DFT results

phosphorus incorporated on the aluminum sublattice at the Σ5 (310) symmetric tilt grain boundary about [001] in CsCl-type RuAl, 1.18 solute atoms per nm² | RPBE (remark: not checked against measurements) | E_seg at the most stable site vs. the same site type in bulk RuAl (negative if bound) -0.59 eV